aqueous [Sn(NO3)2(H2O)2], roughly pentagonal pyramidal, singlet, ligand bound by 4 O; ligand, in any protonation state: nitrate by ωB97M-V/SMD//B3LYP-D4 with no outer waters -> minimum Wiberg bond index between Sn and the ligand's O atoms 0.12, maximum Wiberg bond index between Sn and ligand O 0.35, Wiberg index of the tin–water bond 0.22